Calculated properties

B12C2Ge in Cm, No. 8, +2.4% uniaxial deformation along [001] by rev-vdW-DF2 -> calculated energy band gap 1.95 eV
ordered In0.25Ga0.25Al0.5P0.75As0.25 in Amm2, No. 38, Amm2-ordered, unlike-pair fraction 100% by GGA-PBE -> calculated energy band gap 1.43 eV
CGe2Pb in R3m, No. 160 by GGA-PBEsol -> calculated energy band gap 0.00 eV
niobium tungsten oxide (Nb3WO8) in P2/m, No. 10, 5 GPa by GGA-PBE -> calculated energy band gap 0.00 eV